Computed values

Crystal, Symmetry, Method, Remark, Bulk modulus K [GPa]
YCuIn₅, "P4/mmm, no. 123", PBEsol, -, 66
Tl₂CdZnF₆, "P4/mmm, no. 123", SevenNet-0 (machine-learned potential), -, 59
K₂CdCl₄, "C2/m, no. 12", LDA, doubtful: it relaxed to a cell whose proportions differ from the given one's by over 8%, 29
CdCuSb₂, "Amm2, no. 38", PBEsol, -, 41
Zr₂MoWGe₄Si₄, "C222, no. 21", PBEsol, -, 151
YSAt, "P2₁/m, no. 11", LDA, -, 20
Ba₅CaGa₂O₂, "I4/mmm, no. 139", PBEsol, -, 38
Ta₂Mo₃IrAl₂, "P4mm, no. 99", MACE-MPA-0 (machine-learned potential), -, 198